1. trigonal ordered Ba$_{0.5}$Sr$_{0.5}$AgP (P-3m1), -3.6% biaxial strain in (0001), no Poisson relaxation: N12 strain energy 39.17 meV per atom, mean in-plane stress σ$_∥$ (positive = tensile) -7.988 GPa
2. wurtzite BeS, (0001) plane strained biaxially by -1%: AM05 strain energy 2.121 meV per atom, mean in-plane stress σ$_∥$ (positive = tensile) -2.375 GPa
3. rhombohedral Ga$_7$N$_2$P$_2$As$_3$ (R3m), (0001) plane strained biaxially by +1.5%: SCAN+rVV10 strain energy 5.297 meV per atom, mean in-plane stress σ$_∥$ (positive = tensile) 2.657 GPa
4. rhombohedral K$_3$ScCl$_6$ (R-3), under uniaxial strain of +1.6% in the [0001] direction: DFT-r2SCAN strain energy 0.422 meV per atom, uniaxial stress (tension positive) 0.278 GPa
5. rhombohedral AlBN$_2$ (R3m), +1.5% axial strain along [0001] at fixed cross-section: DFT-r2SCAN strain energy 3.822 meV per atom, uniaxial stress (tension positive) 10.39 GPa
6. zinc-blende Si$_{0.5}$Ge$_{0.5}$, under uniaxial strain of +2.25% in the [110] direction: WC strain energy 4.646 meV per atom, uniaxial stress (tension positive) 3.051 GPa
7. tetragonal AlSb (P4$_2$/mnm), under uniaxial strain of -0.5% in the [110] direction: DFT (LDA) strain energy 0.113 meV per atom, uniaxial stress (tension positive) -0.237 GPa
8. tetragonal KTaAs$_2$ (I-42d), +1.6% biaxial strain in (001), no Poisson relaxation: DFT-PBEsol strain energy 2.950 meV per atom, mean in-plane stress σ$_∥$ (positive = tensile) 0.846 GPa
9. rhombohedral Ba$_3$Lu$_4$O$_9$ (R3), +1.5% axial strain along [1-100] at fixed cross-section: DFT-PBEsol strain energy 2.278 meV per atom, uniaxial stress (tension positive) 3.035 GPa
10. BaScLiSSe2 (Cmcm), -1% biaxial strain in the (100) plane: r²SCAN+D3(BJ)-ATM strain energy 1.655 meV per atom, mean in-plane stress σ$_∥$ (positive = tensile) -1.160 GPa
11. rhombohedral CdCN$_2$ (R-3m), +1% biaxial strain in (0001), no Poisson relaxation: PET-MAD-S 1.6 (machine-learned potential) strain energy 1.388 meV per atom, mean in-plane stress σ$_∥$ (positive = tensile) 1.649 GPa
12. CdSe (R3m), -3% uniaxial strain along [1-100]: DFT-r2SCAN strain energy 3.358 meV per atom, uniaxial stress (tension positive) -1.201 GPa